Computed values

vdW-DF2 run on SiH₂Cl₂ on Ru(0001) bearing a (2×2) quarter layer of O at hcp sites, molecular adsorption, coverage 0.99 nm⁻² (remark: at best metastable, as a reacted form is lower in r2SCAN+rVV10) finished: shortest bond from adsorbate Cl to surface Ru = 2.86 Å